Simulation summary

Compound & System & Functional & Bond length from Au to the ligand's sulfuryl O [Å] & r(Au–O$_{water}$) [Å] \\
\hline
Au(SO$_4$)(H$_2$O)⁻ (aq) & linear, singlet, ligand bound by 1 sulfuryl O; ligand, in any protonation state: sulfate & B3LYP-D4/C-PCM with no outer waters & 2.022 & 2.086 \\